Computed values

- Mn6SSe2Te3 (Pm): PBEsol (remark: not the ground state) lowest q = 0 optical phonon frequency ν_opt (minus sign if imaginary) 32.28 cm^-1
- beta-MoB (#63), +1% biaxial strain in the (010) plane: optB88-vdW (remark: without LO-TO splitting) maximum zone-center phonon frequency (no LO-TO splitting) 618 cm^-1